DFT results

crystal, case, functional, remark, result
gas-phase DEA pathway from NiCl(OH) to the fragment anion OH⁻ and its neutral counterpart NiCl, -, B2GP-PLYP-D3(BJ)//ωB97X-D3(BJ), not checked against measurements; spin-contaminated; an electronic state is unsure, thermochemical threshold energy at 0 K 2.50 eV
[Y(C2H3O2)(H2O)6]²⁺ dissolved in water, "dodecahedral, singlet, ligand bound by 2 carboxyl O; ligand, in any protonation state: acetate", ωB97M-V/SMD//B3LYP-D4 with no outer waters, -, HOMO energy -10.855 eV; LUMO energy (may be a diffuse state) 0.326 eV; continuum solvation energy -936.9 kJ/mol; dipole moment (about the center of mass) 15.76 D